Computed values

## Ag2InGaTe4 in #121, conduction-band electrons
r²SCAN + spin-orbit coupling results
remark: The undoped crystal's own electrons and holes change the coefficient by 10 μV/K or more up to 10¹⁹ per cm³ at 600 K and up to 10¹⁹ at 900 K, and the second set's often at heavier doping and lower temperature too. Those values hang on the gap, and on giving electrons and holes the same relaxation time. r2SCAN usually makes a gap too narrow. HSE06 gives these bands a gap of 0.43 eV
highest power factor over relaxation time (with a coefficient of at least 100 microvolt per K, 300 K): 0.78 ×10¹⁰ W/(m K² s)
highest power factor over relaxation time (with a coefficient of at least 100 microvolt per K, 600 K): 13 ×10¹⁰ W/(m K² s)

## BaMg2Ga2N4 in #8
r2SCAN meta-GGA results
static permittivity: 16

## KLiN2H4S2O6 in P21
r2SCAN meta-GGA results
remark: signs depend on the cell's orientation
Pockels coefficient (r41): 0.17 pm/V
Pockels coefficient (r32): 0.10 pm/V

## Cs7Cd3Br13 in I4/mcm
r²SCAN+rVV10 results
energy above hull: 9 meV/atom
cohesive energy: 2.93 eV/atom
density: 4.34 g/cm³